Computed values

[rev-vdW-DF2] WSSe bilayer halfway between AbA BcB and AbA CaC stacking, lower layer S-W-Se and upper layer Se-W-S from the bottom, under 1 GPa of vertical compressive stress, atomic planes lettered upward, capitals mark anions (remark: not checked against measurements; sensitive to the choice of valence shells): stacking energy (enthalpy) relative to AbA BcB = 20.45 meV per unit cell, van der Waals gap (distance between facing atomic planes) = 3.220 angstrom